According to r2SCAN+rVV10, a neutral Al atom on Si's site in clean Si(001)-2x1, As top layer (2.36 nm² cell) (remark: this method missed its lab check; includes a rearrangement of the surface) has an E(layer 3, under a dimer row) − E(layer 9) of 0.19 eV.